Computed values

Formula & Symmetry & Case & Theory & Remark & Result \\
\hline
amorphous indium gallium zinc oxide with an atomic ratio of In:Ga:Zn = 1:3:6 & - & Zn atom (with a share of the trapped electrons; neighbours O at 1.91, 1.96 and 2.48 Å; nearest metal Ga at 2.51 Å; 1.54 Å from the defect) at an O vacancy holding one H (charge -1; as H on metal; the missing O was bonded to 1 In, 1 Ga and 2 Zn; nearest metals Zn at 1.5 Å, Ga at 1.7 Å, Zn at 2.0 Å, In at 2.6 Å and Ga at 3.5 Å) & r2SCAN ΔSCF & not checked against measurements; a learned potential made the glass; metals trap two of the electrons, and in HSE06 such forms are almost never as stable as charge +1; without the cell's charged background, about 0.2 eV higher per unit of positive charge & core-level Zn 2p binding-energy shift (relative to its element's mean in the defect-free film) 0.31 eV \\
hafnium disilicide (HfSi2) & Cmcm & Cl on Si's site near Si on Hf's site & r²SCAN & - & distance from the Cl defect atom to the nearest Si site of the perfect lattice 0.48 Å \\